Computed values

[rev-vdW-DF2] (001) face of bare monoclinic HfO2, ordered monolayer of the alcohol C18H38O (R-OH → RO* + H*, R = octadecyl, H* on a surface anion), 3.79 molecules/nm², 1 per cell (remark: this kind of calculation missed its lab check; such changes were mostly too negative): coating-induced vacuum level shift without band bending = -1.36 eV
[BEEF-vdW on rev-vdW-DF2 geometries] clean Mo(110), ordered monolayer of the phosphonic acid C11H25O4P (R-PO(OH)2 → RPO3H* + ½ H2, R = 11-hydroxyundecyl), 3.58 molecules/nm², 1 per cell (remark: this kind of calculation missed its lab check; such changes were mostly too negative): work function change upon coating = -2.34 eV